SOGGA11 gives Mn2Fe2Pd5PtNi6 (No. 69) (remark: doubtful: it includes the strain energy of another functional's geometry) an energy of mixing from MnFePt3Ni3 and MnFePd3Ni3 in the Pmmm structure of 1.254 meV/atom.